{"formula": "Mg2VSe4F", "sg": "Pm", "xc": "r²SCAN+rVV10", "remark": "the magnetic order is undecided", "site magnetic moment (max.) [Bohr magnetons]": 2.02, "μ0M [T]": 0.13, "absolute spin polarisation at the Fermi level [%]": 100, "energy of the lowest non-ferromagnetic order relative to the ferromagnetic state [meV per magnetic atom]": 0.0}
{"formula": "sodium calcium antimonide (NaCaSb)", "sg": "No. 129", "xc": "HSE06", "calculated electronic band gap [eV]": 1.58}
{"formula": "LiInTe2 (lithium indium telluride)", "sg": "No. 166", "xc": "r²SCAN+rVV10", "formation energy per atom [eV per atom]": -0.66}
{"formula": "NiPd2Cd intermetallic", "sg": "No. 123", "case": "(101) facet", "xc": "PBEsol", "vacuum work function [eV]": 4.68}
{"formula": "Ba2BiAlO6", "sg": "Fm-3m", "xc": "HSE06", "calculated min. direct gap [eV]": 1.19}
{"formula": "K2SiC23N(PF6)F6", "sg": "No. 1", "xc": "r²SCAN+rVV10", "modulus of rigidity [GPa]": 55.4, "elastic modulus (E) [GPa]": 136}
{"formula": "LaYMgO4", "sg": "P21/c", "xc": "r2SCAN", "net magnetic moment μ [μB per atom]": 0.00}
{"formula": "indium tungsten oxide (In4WO5)", "sg": "No. 12", "xc": "r2SCAN", "ρ [g/cm^3]": 6.25, "energy relative to competing phases [meV/atom]": 102, "cohesive energy [eV per atom]": 4.64, "DOS(EF) [per eV per atom]": 0.10}
{"formula": "Nb3SiC", "sg": "No. 63", "xc": "r2SCAN", "modulus of rigidity [GPa]": 124, "elastic modulus (E) [GPa]": 316}
{"formula": "titanium tungsten oxide (TiW2O7)", "sg": "No. 15", "xc": "HSE06+D3", "site magnetic moment (max.) [Bohr magnetons]": 0.39, "μ0M [T]": 0.21}
{"formula": "LaSbS", "sg": "P4/nmm", "xc": "rev-vdW-DF2", "ρ [g/cm^3]": 6.19, "energy relative to competing phases [meV/atom]": -79, "DOS(EF) [per eV per atom]": 0.10}
{"formula": "needle-like strontium hafnium selenide", "xc": "DD-RSH-CAM with spin-orbit coupling", "calculated DD-RSH-CAM minimum direct gap minus fundamental gap [eV]": 0.00}
{"formula": "CoIr7 intermetallic", "sg": "No. 225", "xc": "r2SCAN", "modulus of rigidity [GPa]": 215, "elastic modulus (E) [GPa]": 534}
{"formula": "cobalt thorium chloride (CoThCl6)", "sg": "No. 15", "xc": "r²SCAN+U+rVV10", "V/N [Å³ per atom]": 25.0}
{"formula": "LiCu3MnTeO6", "sg": "C2", "case": "start: HSE06", "xc": "DFT (HSE06)", "HSE06 starting-point band gap for G0W0 [eV]": 1.97}
{"formula": "Zn2WO5", "sg": "C2221", "xc": "r2SCAN", "V/N [Å³ per atom]": 11.6}
{"formula": "beryllium zinc phosphide (BeZnP2)", "sg": "No. 63", "xc": "r2SCAN", "modulus of rigidity [GPa]": 48, "elastic modulus (E) [GPa]": 122}
{"formula": "gallium tantalum oxide (Ga2TaO5)", "sg": "No. 14", "case": "spin polarisation off", "xc": "r2SCAN", "formation energy per atom [eV per atom]": -2.43}
{"formula": "ScVAsSe2", "sg": "No. 10", "xc": "r²SCAN+rVV10", "formation energy per atom [eV per atom]": -1.26}
{"formula": "nickel scandium selenide (NiSc2Se5)", "sg": "No. 164", "xc": "r²SCAN+rVV10", "remark": "the magnetic order is undecided", "net magnetic moment μ [μB per atom]": 0.05}
{"formula": "Sb4Te3", "sg": "No. 166", "xc": "r²SCAN+rVV10", "formation energy per atom [eV per atom]": -0.09}
{"formula": "indium zirconium titanium nitride (InZr2TiN5)", "sg": "No. 4", "xc": "r2SCAN", "calculated min. direct gap [eV]": 1.36}
{"formula": "NbVO4F2", "sg": "P63/mmc", "xc": "r²SCAN+rVV10", "calculated min. direct gap [eV]": 2.50}
{"formula": "Mo2CoAs3", "sg": "Pnma", "xc": "r²SCAN+rVV10", "net magnetic moment μ [μB per atom]": 0.00}